DFT results

Within transition-state theory on PBE0-D3(BJ), the gas-phase reaction WO2(OiPr)2 → WO2H(OiPr) + Me2CO (remark: not checked against measurements) is found to have a log10 k∞ (s⁻¹) at 200 °C of -6.8, a log10 k∞ (s⁻¹) at 300 °C of -3.2 and a log10 k∞ (s⁻¹) at 400 °C of -0.7.